Calculated properties

[DD-RSH-CAM] cristobalite-like germanium diselenide in I-42d, tetragonal, iodine-for-selenium substitution: closest iodine–germanium distance, charge state +1 = 2.66 Å, displacement of I from the lattice site in charge state +1 = 0.05 Å, closest iodine–germanium distance, charge state -1 = 2.50 Å, displacement of I from the lattice site in charge state -1 = 0.17 Å, closest iodine–germanium distance, charge state -3 = 2.99 Å, displacement of I from the lattice site in charge state -3 = 1.24 Å
[r2SCAN+rVV10] Ge4SeS3 in P-1, I on Se's site, an ordered alloy (remark: this charge state isn't settled): closest iodine–germanium distance, charge state -1 = 2.75 Å, displacement of I from the lattice site in charge state -1 = 0.11 Å